Computed values

- Hf1 Nb1 Si8 Ti1 V1 in Amm2, 2:2 superlattice: SevenNet-l3i5 (machine-learned potential) heat of formation -0.5 eV/atom
- Hf2TiCrN4 in P-3m1, 1 + 1 superlattice: DFT-LDA net spin moment 0.3 Bohr magnetons per atom
- cubic AlAs: r²SCAN heat of formation -0.6 eV/atom; vs experiment: formation enthalpy -29 kcal/mol
- VTe2, sheet, two layers, turned 180°, Te over V: GGA-PBE (remark: doubtful) DOS within ~0.2 eV of E$_{F}$ 0.213 states/eV per atom, spin polarization near the Fermi level -25.26 %
- Al1 W2 in Fmmm: EAM (force field) (remark: doubtful: it relaxed to a cell whose proportions differ from the given one's by over 8%) polycrystalline shear modulus in the Voigt-Reuss-Hill approximation 65.69 GPa, VRH-averaged elastic modulus E 171.8 GPa, highest Gamma-point phonon wavenumber of the calculated cell 262.7 1/cm
- PbZrO3 in P4mm: SevenNet-l3i5+D3(BJ) (machine-learned potential) heat of formation -2.5 eV/atom
- Hg4TeSSe2 in P3m1, 1 + 1 superlattice: GGA-PBEsol theoretical band gap 0.0 eV
- Ir2Ni2GeSi3 in Pm: GGA-PBEsol heat of formation -0.6 eV/atom